Calculated properties

formula, space group, system, method, remark, IP [eV]
(010)-oriented ordered In0.2Ga0.8As surface, Cm, 6.1 Å film, r²SCAN+D3(BJ), -, 5.2
BeCu2I4, I-42m, "(101) surface, 5.3 Å film", SG4, -, 5.2
BaY2NiO5, Immm, "(100) surface, 3.7 Å film", r2SCAN meta-GGA, not the ground state, 4.0
(101)-oriented scheelite LiLuF4 surface, -, 9.2 Å film, DFT (PBEsol), -, 8.0
NaAlP2Se6, -, "P-site As in a sheet, 7.14% As", HSE06 hybrid DFT, -, 6.8
(010)-oriented HNiOCl surface, R3m, 6.5 Å film, HISS, -, 8.2
PtS2, P63mc, "sheet, 1 layer", TASK, -, 6.6
NaYTl2Cl6, R-3, "(11-20) surface, 7.5 Å film", SOGGA, -, 6.6
strontium tin telluride SrSn2Te3, P-3m1, "(11-20) facet, 9.0 Å film", r2SCAN meta-GGA, -, 4.4
(110)-oriented AgAsO3 surface, C2/m, 8.2 Å film, DFT (PBEsol), -, 5.9
Li3YAs2, -, "(10-10) film, about 11 Å thick (on the ordered crystal's own axes), with Na for the outermost Li", DFT (PBEsol), -, 3.0
cesium lithium cadmium oxide CsLiCd3O4, Cm, "(010) facet, 7.5 Å film", HSE06 hybrid DFT, -, 5.3
(001)-oriented Sr2SiO4 surface, Fddd, 6.4 Å film, mTASK, -, 5.7
Rb2PtH6, Fm-3m, "(110) surface, 8.9 Å film", DFT (PBEsol), -, 5.5
indium zirconium fluoride In2ZrF6, C2/m, "(010) facet, 3.9 Å film", DFT (PBEsol), -, 6.9
niobium vanadium oxide NbVO5, P4/nmm, "(100) facet, 16.9 Å film", HSE06 hybrid DFT, -, 8.4
silver thallium chromium chloride AgTl2CrCl6, C2/m, "(010) facet, 6.9 Å film", r2SCAN meta-GGA, -, 6.9
(110)-oriented half-Heusler HfPtPb surface, -, 4.5 Å film, TASK, -, 3.6
(100)-oriented ordered Sn0.25Ge0.75 surface, C2, "4.2 Å film, hydrogen-capped", DFT (PBEsol), -, 4.9
(010)-oriented LaCrOSe2 surface, C2/m, 5.8 Å film, r2SCAN meta-GGA, -, 3.5
(100)-oriented Cd6S5Te surface, C2, 12.6 Å film, r2SCAN meta-GGA, -, 5.9
(11-20)-oriented ordered Cd0.5Hg0.5Se0.5Te0.5 surface, R3m, 8.9 Å film, BEEF-vdW, -, 5.5
barium zirconium nitride BaZrN2, P4/nmm, "(100) facet, 10.3 Å film", HLE17, -, 3.5
ordered GaSe0.5S0.5, Cm, "isolated sheet, 2 layers", vdW-DF-cx, doubtful, 5.6
(100)-oriented K2MgH3F surface, Immm, 9.9 Å film, HSE06 hybrid DFT, -, 4.8
Ga2AlAsSe3, Cm, "(010) surface, 5.8 Å film", HSE12, doubtful: the cell's symmetry or starting geometry may have kept it from a lower structure, 5.8
copper molybdenum selenide Cu2MoSe4, P-42m, "isolated sheet, 2 layers", r²SCAN+rVV10, -, 5.5
Ga2AlPAs2, Imm2, "(010) surface, 4.0 Å film", DFT (PBEsol), -, 5.4
(100)-oriented ordered CdS0.6Se0.2Te0.2 surface, Imm2, 8.5 Å film, mBEEF, -, 5.6
(010)-oriented ordered Cd0.8Hg0.2S surface, Imm2, 10.3 Å film, MS2, -, 5.9
Mo3S5Te, -, "S-site P (site 3 of 5) in a sheet, 1 in 15", DFT (PBEsol), doubtful, 5.3
Cs2ThI6, P-3m1, "(0001) surface, 13.7 Å film", r2SCAN meta-GGA, -, 6.2